Computed values

r²SCAN predicts that Mg$_4$IrPdIn$_2$ [P$\bar{6}$m2, No. 187] has an interband part of Im ε(ω) at a photon energy of 0.5 eV of 53, an interband part of Im ε(ω) at a photon energy of 0.75 eV of 28, an interband part of Im ε(ω) at a photon energy of 1 eV of 19, an interband part of Im ε(ω) at a photon energy of 1.25 eV of 13, an interband part of Im ε(ω) at a photon energy of 1.5 eV of 12 and an interband part of Im ε(ω) at a photon energy of 2 eV of 14.
r²SCAN gives Y3Ga4Si2 [C2/m] an elastic constant C$_{44}$ of 68.7 GPa, an elastic constant C$_{55}$ of 61.6 GPa, an elastic constant C$_{66}$ of 66.9 GPa, an elastic constant C$_{15}$ of -22.5 GPa, an elastic constant C$_{25}$ of -11.3 GPa and an elastic constant C$_{35}$ of -18.8 GPa.
r²SCAN gives Sr$_2$Rh$_4$SnSb$_3$ [P$\bar{4}$m2, No. 115] a Sb 5s orbital occupancy per atom of 1.6, an antimony 5s band centre (filled states only, Fermi level at zero) of -10.14 eV, a Sb 5p orbital occupancy per atom of 3.5 and an antimony 5p band centre (filled states only, Fermi level at zero) of -3.69 eV.
r²SCAN gives CsGd(NH$_2$)$_4$ [Cc, No. 9] a hole effective mass along [010] of 4.9 mₑ, a hole mass 9° off the ab-plane normal of 6.5 mₑ and a m$_h$ at 9° to [100] of 8.9 mₑ.
HSE predicts that Cs$_6$RaCl$_8$ [Fm$\bar{3}$m, No. 225] has a calculated E$_{gap}$ of 6.2 eV.
r²SCAN predicts that SrCuMg(PO$_4$)$_2$ [P$\bar{1}$, No. 2] has a convex hull distance ΔE$_{hull}$ of 11 meV per atom, a cohesive energy (E$_{coh}$) of 5.41 eV per atom and a ρ of 4.03 g cm⁻³.
r²SCAN gives Y$_2$HfNi$_9$ [R$\bar{3}$m, No. 166] a Fermi-level density of states of 0.85 per eV per atom.
r²SCAN+rVV10 shifted to the HSE06 gap gives C$_{19}$H$_{17}$NS [P$\bar{1}$, No. 2] a 589 nm refractive index along an indicatrix axis inclined at 28° to a of 1.78, a n (λ = 589 nm, E at 30° to c) of 1.85 and a real part of the refractive index at 589 nm with the electric field 29° off the b axis of 1.93.
r²SCAN gives the 119Sn Mössbauer spectrum of SrPt2InSn [P21/m] an isomer shift at Sn nuclei (CaSnO$_3$ or SnO$_2$ standard) of 1.68 mm/s, a Mössbauer quadrupole splitting of tin of -0.45 mm/s, a principal EFG component V$_{zz}$ at the Sn site of 4.77 ×10²¹ V/m² and an asymmetry parameter of the electric field gradient at Sn of 0.95.
r²SCAN+U predicts that Sr$_2$ScCrO$_6$ [C2/m, No. 12] has a m$_e$* (4° from a*) of 0.86 mₑ, an effective electron mass at 4° to the c direction of 1.9 mₑ and an effective electron mass in the b direction of 2.0 mₑ.
r²SCAN gives La$_2$CuO$_4$ (lanthanum copper oxide) [Cmce, No. 64] an elastic constant C$_{44}$ of 65.8 GPa, an elastic constant C$_{55}$ of 94.2 GPa and an elastic constant C$_{66}$ of 52.6 GPa.
r²SCAN+rVV10 shifted to the HSE06 gap predicts that Fr$_2$CrS$_2$ [Ibam, No. 72] has a calculated absorption onset energy minus bandgap of 0.11 eV, a direct-transition absorption onset at α = 10 × 10⁴ cm⁻¹ of 4.17 eV, a linear absorption coefficient (direct transitions, 589 nm) of 0.00 per μm and a theoretical maximum power conversion efficiency of a 0.5 μm thick solar cell from direct absorption of 13.1 %.
r²SCAN gives Na$_4$YPu$_3$S$_8$ [R$\bar{3}$m, No. 166] a depth of the opposite-spin VBM below the overall VBM of 1.79 eV and an absolute difference between majority- and minority-spin CBM energies of 0.83 eV.
r²SCAN gives Ca6RhGa2 [P-62m] an unscreened free-electron (Drude) plasma energy of 2.47 eV, a lowest principal unscreened plasma frequency of 1.94 eV, a lowest plasmon excitation energy of 11.10 eV, a quasi-static Q$_{LSPR}$ (−ε$_1$/ε$_2$) at 633 nm of 0.70, a solar absorptance at zero transmittance of 38 % and a T$_{lum}$ (film thickness 10 nm) of 39 %.
r²SCAN+U gives Ba4FeRuO8 [Cmmm] a spacing between the uppermost valence band and the next one of like spin of 0.00 eV.
r²SCAN+U gives AcCrMoO$_6$ [P312, No. 149] an electron DOS mass m$_{de}$ of 1.5 mₑ, a CB effective density of states at 300 K of 4.7e+19 per cm³, an energy difference from the first conduction band to the next with the same spin of 0.20 eV, an absolute energy difference between the majority- and minority-spin conduction band edges of 0.19 eV, a hole effective mass of 2.0 mₑ and a m$_{dh}$* of 1.9 mₑ.
r²SCAN predicts that Sc$_4$Pt$_2$AgAu [R$\bar{3}$m, No. 166] (remark: metallic, and in good metals electrons carry most of the heat) has a K/G of 3.43, a longitudinal elastic wave velocity (v$_l$) of 4.22 km/s, a S-wave velocity V$_S$ of 1.93 km/s, an average sound velocity of 2.18 km/s, a Debye temperature of 245 K and a minimum lattice contribution to the thermal conductivity of 0.64 W/mK.
r²SCAN predicts that Sr$_2$ZrO$_2$S$_2$ [I4/mmm, No. 139] has a CBM effective mass of 0.96 mₑ.
r²SCAN gives Sc$_2$CoCu$_2$ [I4/mmm, No. 139] a Bader partial charge averaged over Sc sites of 1.46 e, a Bader partial charge averaged over Co sites of -1.54 e and a Bader partial charge averaged over Cu sites of -0.69 e.
r²SCAN gives Ba2MgAu4Si3 [P-4m2] a Ba 5p orbital occupancy per atom of 6.0, a barium 5p band centre (filled states only, Fermi level at zero) of -13.37 eV, an Au 5d orbital occupancy per atom of 9.6, a gold 5d band centre (filled states only, Fermi level at zero) of -5.18 eV, a Si 3p orbital occupancy per atom of 3.4 and a silicon 3p band centre (filled states only, Fermi level at zero) of -2.99 eV.
r²SCAN+rVV10 gives CsNdS$_2$ [P6$_3$/mmc, No. 194] a modulus of rigidity of 25.2 GPa, an E-modulus of 63.4 GPa, a Poisson ratio (ν) of 0.26, a ρ of 4.60 g cm⁻³, a bulk modulus under hydrostatic loading of 43.9 GPa and an elastic anisotropy index Aᵁ of 0.01.
r²SCAN gives La$_2$Ni$_3$PdGa$_2$ [P3m1, No. 156] an interband part of Im ε(ω) at a photon energy of 3 eV of 11 and an interband part of Im ε(ω) at a photon energy of 5 eV of 6.3.
r²SCAN predicts that Cr$_2$MnGeN [Pmm2, No. 25] has a principal EFG component V$_{zz}$ at the Mn site of -9.44 ×10²¹ V/m², an asymmetry parameter of the electric field gradient at Mn of 0.16, a magnitude of the Mn quadrupole coupling constant of 75.3 MHz, a highest NQR transition frequency for Mn of 22.5 MHz, a principal EFG component V$_{zz}$ at the Ge site of -1.04 ×10²¹ V/m² and an asymmetry parameter of the electric field gradient at Ge of 0.43.
r²SCAN gives Ca$_2$MnGaSe$_5$ [Cmc2$_1$, No. 36] a Fermi-level density of states of 0.19 per eV per atom.
r²SCAN+rVV10 predicts that the 119Sn Mössbauer spectrum of Tl2SnS2 [P21/c] has an isomer shift at Sn nuclei (CaSnO$_3$ or SnO$_2$ standard) of 2.99 mm/s, a Mössbauer quadrupole splitting of tin of 1.27 mm/s, a principal EFG component V$_{zz}$ at the Sn site of -15.3 ×10²¹ V/m² and an asymmetry parameter of the electric field gradient at Sn of 0.08.
r²SCAN+U+rVV10 predicts that Cs3V2Br9 [P63/mmc] has an average Bader volume of Cs of 36.9 Å^3, an average Bader volume of V of 10.3 Å^3 and an average Bader volume of Br of 36.0 Å^3.
HSE predicts that ordered Sr$_{0.5}$Ca$_{0.5}$AgF$_3$ [P2$_1$/c, No. 14] has a calculated direct band gap of 4.25 eV and a calculated E$_{gap}$ with SO coupling of 4.09 eV.
r²SCAN+rVV10 gives Sr$_3$CeTh$_2$P$_6$ [C2/m, No. 12] a Ce–P nearest-neighbor distance of 2.88 Å, a Th–P nearest-neighbor distance of 2.91 Å and a Sr–P nearest-neighbor distance of 3.11 Å.
HSE gives NaBe$_2$(BO$_3$)F$_2$ (sodium beryllium fluoroborate) [C2, No. 5] a calculated E$_{gap}$ of 8.0 eV.
r²SCAN+rVV10 gives TiTeSe$_4$ [P2/m, No. 10] a modulus of rigidity of 22.2 GPa, an E-modulus of 54.6 GPa, a Poisson ratio (ν) of 0.23, a ρ of 5.41 g cm⁻³, a bulk modulus under hydrostatic loading of 26.8 GPa and an elastic anisotropy index Aᵁ of 3.6.
r²SCAN with spin–orbit coupling predicts that SrBiCuS3 [Cmcm] has a VB spin splitting of 0.00 meV, a valence-band spin-splitting constant of 0.00 eV Å, a conduction-electron spin splitting of 0.00 meV and a coefficient α of the linear-in-k spin splitting in the conduction band of 0.00 eV Å.
r²SCAN predicts that Ti$_4$RhIn$_3$ [P4/mmm, No. 123] has a ⟨ε$_2$^inter⟩ (800–2500 nm) of 34.